Simulation summary

According to r2SCAN meta-GGA, a thin (0001)-oriented layer of GaP (about 13 Å thick) has an electron work function of 4.57 eV.